Within r2SCAN+rVV10, the etch step (*O)2SiF2 + CF2(g) → (*O)SiF2-CF2-*O (CF2 inserting into the Si-O back bond; once the site has reacted with 1 HF) on SiO<sub>2</sub>(101) (α-cristobalite, 4.9 F/nm²) (A<sub>cell</sub> = 1.63 nm²) (remark: not checked against measurements) is found to have an adsorption energy ΔE<sub>ads</sub> of the unreacted species (more negative = more strongly bound) of -0.24 eV, an energy of reaction (infinitely separated reactants to product) of -0.86 eV and an E(product) − E(separated reactants) at the best site found of -0.92 eV.

Within RPBE//r2SCAN+rVV10, the etch step (*Ge)(*Si)(*SiH)SiH + H2O2(g) → (*Ge)(*Si)SiH(OH) + *SiH(OH) (H2O2 breaking the Si-Si dimer bond; Ge in place of one of the site's Si neighbours) on Si(100)-(2×1):H with one H on each dimer atom (1.18 nm² slab cell) (remark: not checked against measurements) is found to have an adsorption energy E<sub>ads</sub> prior to reaction, with negative values for exothermic adsorption of 0.10 eV and a product energy with respect to the separated reactants of -4.34 eV.